crystal & method & remark & exchange frequency per pathway with a surface atom at 25 °C [s⁻¹] & exchange frequency per pathway with a surface atom at 100 °C [s⁻¹] & exchange frequency per pathway with a surface atom at 250 °C [s⁻¹] & exchange frequency per pathway with a surface atom at 400 °C [s⁻¹] \\
\hline
one Ir adatom on strained Al(111) (ε_xx = ε_yy = +3%) & transition-state theory on RPBE & not checked against measurements; the adatom is metastable, as it's lower once it enters or rearranges the surface; it's partly embedded in the top layer; the prefactor is assumed, and may be tenfold off; only a scale, as the barrier is under 3 kT & 4e+12 & 5.5e+12 & 8.5e+12 & 1.2e+13 \\
single W adatom on Mo(110) with 0.25 ML Cr substituted into the top layer & transition-state theory on RPBE with PBEsol's prefactor & not checked against measurements; the added element's arrangement is assumed; the prefactor is assumed, and may be tenfold off & 3.9e-20 & 8.9e-14 & 1.6e-06 & 0.016 \\